Simulation summary

formula & space group & functional & remark & result \\
\hline
Ge2 Sb1 Sc1 Te5 & #156 & SCAN & - & computed electronic band gap 0.4 eV \\
Lu4 N3 P1 & #221 & PBEsol & doubtful & polycrystalline longitudinal sound velocity 5.178 km/s; transverse elastic wave velocity in the polycrystal 3.254 km/s; Debye temperature (elastic) 434.0 K \\